Simulation summary

crystal  case  method  remark  ²⁹Si isotropic hyperfine coupling constant [MHz]  ²⁹Si anisotropic hyperfine parameter b (with A∥ = a + 2b) [MHz]
c-Si  aluminum-chromium pair (Al_Si–Crᵢ), charge 0, spin 5/2, about C3v symmetry, nucleus: Si with 4 Si at 2.35 to 2.36 Å, 4.5 Å from the atom with the most spin, mean of 6 alike  hybrid DFT (HSE06)  the isotropic part lacks core polarization  -2.56  -0.20